{"formula": "rhombohedral CIN", "sg": "R3m", "case": "pressure: 1 GPa", "xc": "rVV10", "volume [Å³/atom]": 23.0}
{"formula": "TaNb3Pt", "sg": "Cm", "xc": "DFT-PBEsol", "bulk modulus [GPa]": 213}
{"formula": "rhombohedral B₅P₃AsSb", "sg": "R3m", "case": "+5.4% [1-100]/[0001] shear strain", "xc": "PET-OMat-S (machine-learned potential)", "lowest optical phonon at the zone centre (negative if imaginary) [cm⁻¹]": 85.69}
{"formula": "ScAlN2", "sg": "R-3m", "case": "at 12 GPa", "xc": "LAK", "volume [Å³/atom]": 9.5}
{"formula": "TlAsSe2", "sg": "R3m", "case": "on the lattice of TlAsTe2", "xc": "DFT (r2SCAN)", "lowest optical phonon at the zone centre (negative if imaginary) [cm⁻¹]": -86.58}
{"formula": "tetragonal NbAu", "sg": "P4/mmm", "xc": "mBEEF", "density of states within about 0.4 eV of the Fermi level [states/eV per atom]": 0.753}
{"formula": "orthorhombic Mg₄Bi₂AsPO₁₂", "sg": "Amm2", "xc": "DFT (r2SCAN)", "density [g/cm³]": 5.324, "mean distance to the nearest neighbour [Å]": 1.823, "lattice constant a [Å]": 5.343, "lattice constant b [Å]": 7.854, "lattice constant c [Å]": 12.09, "mean distance from P to its 4 nearest neighbours [Å]": 1.544}
{"formula": "zincblende BeS", "sg": "F-43m", "case": "+1.5% (001) biaxial strain", "xc": "PET-OMat-S (machine-learned potential)", "volume [Å³/atom]": 14.8}